Calculated properties

GGA-PBE predicts that MoO9W2 (Cmmm, no. 65) (remark: doubtful: the gap is so narrow that the bands may be inverted) has a hole effective mass (harmonic mean over directions) of 1.920 m_e.
GGA-PBEsol gives GeO8SiZn4 (I-4, no. 82) (+3% uniaxial strain parallel to [100]) (remark: doubtful) a hole effective mass (harmonic mean over directions) of 2.961 m_e.
GGA-PBE predicts that Cs2CdPbBr6 (Fm-3m) (-2% biaxial strain in the (001) plane) has a hole effective mass (harmonic mean over directions) of 0.469 m_e.
GGA-PBEsol predicts that O8Si3W (C2, no. 5) (remark: doubtful: a missing or small moment may come from starting with too little spin, or none) has a hole effective mass (harmonic mean over directions) of 6.589 m_e.
GGA-PBEsol gives Al4MgO8Zn (F-43m, no. 216) (remark: doubtful) a hole effective mass (harmonic mean over directions) of 1.073 m_e.
optB88-vdW predicts that Ba3HfO9Ti2 (Amm2, no. 38) (remark: doubtful) has a hole effective mass (harmonic mean over directions) of 1.408 m_e.
GGA-PBEsol predicts that Al4As3Sb (P3m1) has a hole effective mass (harmonic mean over directions) of 0.262 m_e, a GH of 34.61 GPa, a Young's modulus (Voigt–Reuss–Hill average) of 88.40 GPa, a stiffness matrix element C11 of 116.8 GPa and a stiffness matrix element C12 of 45.08 GPa.
PBEsol+D3 predicts that zincblende GaP (F-43m, no. 216) (+2.4% (001) biaxial strain, out-of-plane dimension fixed) has a hole effective mass (harmonic mean over directions) of 0.160 m_e. Experiment gives unstrained GaP (F-43m) a hole mass of 0.6 m_e (weighted average).